Computed values

HSE06 run on Mg₂CdO₃ (I4/mmm), lattice parameters set to Mg₂ZnO₃ values finished: computed direct band gap = 5.234 eV
r²SCAN run on Sn₂PtS₄Se₂ (C2/m), biaxially strained by +1% in the (100) plane finished: computed direct band gap = 1.381 eV
HLE16 run on AuAsO₄ (C2/c) finished: computed direct band gap = 1.758 eV
PBEsol+U run on YVS4 (I41/a) finished: computed direct band gap = 0.734 eV
PBEsol run on BeZn₃Hg₂S₅Se (Cm) finished: computed direct band gap = 0.693 eV
DD-PBE0 run on CsNaS (P6̄m2) finished: computed direct band gap = 3.592 eV
HISS run on CuHg₂InS₄ (Cm), lattice parameters set to CuHg₂InSe₄ values (remark: doubtful: this method may have relaxed the cell to another structure than the given one) finished: computed direct band gap = 0.964 eV
HSE06 run on CsAuZnSe₂ (Cmme) finished: computed direct band gap = 2.818 eV
RS-DDH run on MgCdS₂ (P3m1), under uniaxial strain of -3% in the [11̄00] direction, other dimensions fixed finished: computed direct band gap = 3.374 eV
r²SCAN+D3(BJ)-ATM run on TaNS (C2/m) finished: computed direct band gap = 1.858 eV
HSE06 run on Zn₆S₅Se (Pmm2) finished: computed direct band gap = 2.906 eV
GW (G₀W₀@r²SCAN) run on CsKRb2Mg4P4 (I4mm), -1% biaxial strain in the (100) plane finished: computed direct band gap = 2.824 eV